Computed values

r2SCAN predicts that In1 Lu1 Sc1 Zn1 (space group I4/mmm, tetragonal) (biaxial ε∥ = +1.5%, (110) plane) has a lowest optical phonon at the zone centre (negative if imaginary) of 66.81 cm⁻¹. r2SCAN gives Ti3C (space group Cmmm) a lowest optical phonon at the zone centre (negative if imaginary) of 192.4 cm⁻¹. r2SCAN predicts that Al3 Fe6 Si2 V1 (space group Cmmm, orthorhombic) (-0.8% strain applied along the [001] axis) has a lowest optical phonon at the zone centre (negative if imaginary) of 195.1 cm⁻¹. r2SCAN gives Ga1 P1 Sr1 (space group P4/nmm, tetragonal) (keeping the SrSnP lattice) a lowest optical phonon at the zone centre (negative if imaginary) of -62.61 cm⁻¹. r2SCAN gives Si5 Sn1 (space group P3m1, trigonal) a lowest optical phonon at the zone centre (negative if imaginary) of 71.84 cm⁻¹. PBEsol gives Heusler TiCo2Ge (biaxial ε∥ = +2%, (110) plane) a lowest optical phonon at the zone centre (negative if imaginary) of 191.2 cm⁻¹. PET-OMat-S (machine-learned potential) predicts that NaGeO6I (space group P312) has a lowest optical phonon at the zone centre (negative if imaginary) of 136.3 cm⁻¹. EAM (force field) gives Al4 Fe1 Ni3 (space group P4/mmm, tetragonal) (+2.4% (100) biaxial strain, out-of-plane dimension fixed) a lowest optical phonon at the zone centre (negative if imaginary) of 68.82 cm⁻¹.